Computed values

DFT (PBE) gives the yttrium scandium nitride YSc4N5 (I4/m) an isotropic shear modulus μ (Hill approximation) of 142.9 GPa, an isotropic Young's modulus in the Voigt–Reuss–Hill (VRH) scheme of 341.6 GPa, an elastic stiffness constant C11 of 372.7 GPa, an elastic stiffness constant C12 of 92.31 GPa, an elastic stiffness constant C13 of 97.57 GPa and an elastic stiffness constant C33 of 359.1 GPa.